DFT results

Crystal  Space group  System  Method  Remark  Surface energy σ [J/m^2]
ScTi2Al3  Cmmm  (131) surface  DFT (PBEsol)  -  1.66
Cs₂Sn₂W₃O₁₂  P2₁3  (111) surface plane  DFT (r2SCAN)  -  0.32
Ti₂MnFe  Fm-3m  (331) surface plane  DFT (r2SCAN)  -  2.08
Sr6P3N  R-3  (21-34) surface  r2SCAN+rVV10  -  0.73
BaPbTe₂  R-3m  (10-11) surface plane  DFT (r2SCAN)  -  0.33
Ag10Si4O13  P-1  (01-1) surface  DFT (r2SCAN)  -  0.54
RhTa₇Nb₇ReO₄₀  Cm  (101) surface plane  DFT (r2SCAN)  -  0.70
PdZrTe  P4/nmm  (001) surface plane  DFT (PBEsol)  -  0.46
In₂GaAlAs₄  R3m  (11-23) surface plane  r2SCAN+rVV10  -  0.89
Ca3Al2As2Se2  R-3m  (01-15) surface  r2SCAN+rVV10  -  0.79
FeCoB  Ima2  (101) surface plane  DFT (r2SCAN)  -  2.70
Fe₅Co₆Si  Immm  (011) surface plane  DFT (r2SCAN)  -  2.75
Rb₃VSe₄  Pnma  (001) surface plane  r2SCAN+rVV10  -  0.29
TlDyP2Se6  P21  (10-2) surface  r2SCAN+rVV10  -  0.39
Al₄Sn₃Ta₃S₂₀  P1  (01-1) surface plane  DFT (r2SCAN)  -  0.12
GeSbI  R-3m  (10-14) surface plane  r2SCAN+D4  perhaps lowered by a distortion  0.27
MgZr₂Cu₂  P4/mbm  (110) surface plane  DFT (r2SCAN)  -  1.71
CsRb₂Cu₃(AsO₄)₂  R-3m  (0001) surface plane  DFT (r2SCAN)  may be polar  0.68
MgGe2Te2  P-3m1  (10-12) surface  r2SCAN+rVV10  -  0.54
Bi11MnO11(SO3)6F  P1  (10-1) surface  DFT (r2SCAN)  -  0.31
MgIn2Ti(BO3)4  P-1  (110) surface  DFT (r2SCAN)  -  1.00
ZrRuTe  Pnma  (210) surface plane  DFT (r2SCAN)  -  1.08
V5Mn2Ru  P4/mmm  (100) surface  DFT (r2SCAN)  -  2.68
Zr5Ir3Au7  Imm2  (114) surface  DFT (r2SCAN)  -  1.48
Sc₂Ta₂W₃Re₂  P-3m1  (10-14) surface plane  r2SCAN+rVV10  -  3.18
ScAl₃C₃  P6₃/mmc  (20-21) surface plane  DFT (r2SCAN)  may be polar  2.19
Sc2Pt2SnSb  P-4m2  (112) surface  DFT (r2SCAN)  -  1.40
Na₂BeSiSe₄  Pc  (101) surface plane  DFT (r2SCAN)  -  0.32
Ti₇WRu₆  R-3  (40-41) surface plane  DFT (r2SCAN)  -  3.04
Er₂CoSbI₂  P3m1  (01-13) surface plane, spin-unpolarized  r2SCAN+rVV10  may be polar  0.68
nickel orthovanadate  R-3m  (01-12) surface plane  DFT (r2SCAN)  -  1.14
SnIrCl5  P21  (10-2) surface  DFT (r2SCAN)  -  0.03